DFT results

With PBEsol, we obtain for the neutral point defect Va(Rh) (site 1 of 2) in PtRh₃Te₈ in #12 (36-atom cell, from the pure elements) (remark: doubtful: the cell, or its vacuum, may be too small for this result) a formation energy of 1.81 eV.

With r2SCAN, we obtain for the neutral point defect Al(In) (site 2 of 2) in Al₃In₂BAs₆ in #8 (36-atom cell, from the pure elements) a formation energy of -0.64 eV.

Calculations on a neutral Ti vacancy (site 1 of 2) in Ti6VMoC4 in R3m (24-atom cell, from the pure elements) with r²SCAN+SOC (remark: doubtful: it includes the strain energy of another functional's geometry) yield a formation energy of 4.19 eV.

Calculations on the neutral point defect Va(Y) in Al₃AgY₃Ge₂ in #157 (27-atom cell, from the pure elements) with LDA (remark: doubtful: it includes the strain energy of another functional's geometry) yield a formation energy of 2.99 eV.

With r2SCAN, we obtain for the neutral point defect Va(Ir) (site 2 of 2) in NiIr₂ in #62 (24-atom cell, Ir-rich) a formation energy of 1.48 eV.

With MS-B86bl, we obtain for the neutral point defect Alᵢ in AlTi₂N in #160 (28-atom cell, from the pure elements) (remark: doubtful: it includes the strain energy of another functional's geometry) a formation energy of 2.16 eV.

With SevenNet-l3i5 (machine-learned potential), we obtain for the neutral point defect Cu(Ti) in Cu₂TiGe in #123 (32-atom cell, from the pure elements) a formation energy of 0.98 eV.

With HSE06+D3(BJ), we obtain for the neutral point defect Fᵢ in Pt₂Sn₂TaSe₁₀ in #164 (45-atom cell, from the pure elements) (remark: doubtful: it includes the strain energy of another functional's geometry) a formation energy of -2.98 eV.

With HSE06+D3(BJ), we obtain for a neutral H interstitial in AuSb2F12 in P-1 (30-atom cell, from the pure elements) (remark: doubtful: it includes the strain energy of another functional's geometry) a formation energy of -1.93 eV.

Calculations on the neutral point defect Va(S) (next to 1 Pt and 1 S) in PtBaS₆ in #2 (24-atom cell, from the pure elements) with PBEsol yield a formation energy of 1.56 eV.

Calculations on the neutral point defect Arᵢ in Zn₂Hg₂OF₆ in #227 (44-atom cell, from the pure elements) with SevenNet-l3i5 (machine-learned potential) yield a formation energy of 0.99 eV.

Calculations on the neutral point defect Va(Al) (next to 8 Al and 6 Mn) in Al₄Mn₃ in #139 (35-atom cell, Al-rich) with SOGGA (remark: doubtful: it includes the strain energy of another functional's geometry) yield a formation energy of 2.12 eV.

Calculations on the neutral point defect Va(Nb) in Al₉Nb₂Ti in #69 (36-atom cell, from the pure elements) with PBEsol yield a formation energy of 2.65 eV.

Calculations on the neutral point defect Nb(W) in WVNb₂C₃ in #160 (28-atom cell, from the pure elements) with r²SCAN+D3(BJ)-ATM+SOC (remark: doubtful: it includes the strain energy of another functional's geometry) yield a formation energy of -1.93 eV.

With MS-B86bl, we obtain for a neutral H interstitial in Pd3SbO8 in R-3m (24-atom cell, from the pure elements) (remark: doubtful: it includes the strain energy of another functional's geometry) a formation energy of -0.54 eV.

With r2SCAN, we obtain for the neutral point defect Ga(Sc) (next to 4 Cu, 1 Ga, 3 Ru and 6 Sc) in GaCu₂RuSc₄ in #166 (32-atom cell, from the pure elements) a formation energy of 0.61 eV.

With r²SCAN+SOC, we obtain for the neutral point defect Va(Pd) (3-fold site) in Pd₅S₂ in #2 (28-atom cell, S-rich) (remark: doubtful: it includes the strain energy of another functional's geometry) a formation energy of 0.11 eV.

With PET-OMat-S (machine-learned potential), we obtain for the neutral point defect Mo(W) (site 2 of 2) in Al₁₂MoW₂Ti in #25 (32-atom cell, from the pure elements) a formation energy of -0.60 eV.

With MACE-MPA-0 (machine-learned potential), we obtain for the neutral point defect Va(O) (3-fold site) in TaLa₂KO₆ in #146 (30-atom cell, from the pure elements) (remark: doubtful: the cells may differ in a second way, such as a distortion that only some of them made, so their differences needn't come from the stated change) a formation energy of 5.82 eV.

Calculations on the neutral point defect Va(Se) in La₂SbSe in #123 (32-atom cell, from the pure elements) with SevenNet-0 (machine-learned potential) yield a formation energy of 4.52 eV.

With r²SCAN+rVV10, we obtain for a neutral Sr vacancy (next to 4 S and 2 Se) in Sr5SSe4 in I4/mmm (30-atom cell, from the pure elements) (remark: doubtful: it includes the strain energy of another functional's geometry) a formation energy of 7.88 eV.

Calculations on a neutral Ga vacancy in LaRu2Ga2B in P4/mmm (24-atom cell, from the pure elements) with PBEsol yield a formation energy of 2.84 eV.

Calculations on the neutral point defect Mn(Fe) in FeMnSr₂O₆ in #123 (40-atom cell, from the pure elements) with PBEsol yield a formation energy of -1.08 eV.

Calculations on a neutral Sn-on-In antisite (site 3 of 4) in In9Sn2Bi in P4/mmm (24-atom cell, from the pure elements) with PBEsol yield a formation energy of -0.01 eV.

With LDA, we obtain for a neutral Au-on-Sc antisite in MgScAu2Si2 in P-6m2 (24-atom cell, from the pure elements) (remark: doubtful: it includes the strain energy of another functional's geometry) a formation energy of 3.28 eV.

Calculations on the neutral point defect Va(Ge) in ordered LaFeGe₀.₅Si₀.₅ in #99 (24-atom cell, from the pure elements) with vdW-DF-C09 (remark: doubtful: it includes the strain energy of another functional's geometry) yield a formation energy of 4.05 eV.

With rMS-RPBEl, we obtain for the neutral point defect Al(Ni) in AlNiCoFe in #216 (32-atom cell, from the pure elements) (remark: doubtful: it includes the strain energy of another functional's geometry) a formation energy of 0.89 eV.

Calculations on the neutral point defect Agᵢ in Ag₂NaSbBr₆ in #146 (30-atom cell, from the pure elements) with PBEsol yield a formation energy of 1.71 eV.

With BEEF-vdW, we obtain for the neutral point defect Va(Mo) (site 1 of 2) in VMo₂WTe₈ in #156 (36-atom cell, from the pure elements) (remark: doubtful: it includes the strain energy of another functional's geometry) a formation energy of 3.39 eV.

With MS1, we obtain for a neutral Se vacancy (4-fold site) in Cs2Li2ThSe4 in C2/m (27-atom cell, from the pure elements) (remark: doubtful: it includes the strain energy of another functional's geometry) a formation energy of 4.69 eV.

Calculations on the neutral point defect B(Ge) in Mn₅B₂Ge in #69 (32-atom cell, from the pure elements) with SOGGA11 (remark: doubtful: it includes the strain energy of another functional's geometry) yield a formation energy of -1.14 eV.

With optB86b-vdW, we obtain for the neutral point defect Ru(Pt) (5-fold site) in Ga₄Pt₃RuY₂ in #115 (40-atom cell, from the pure elements) (remark: doubtful: it includes the strain energy of another functional's geometry) a formation energy of 1.56 eV.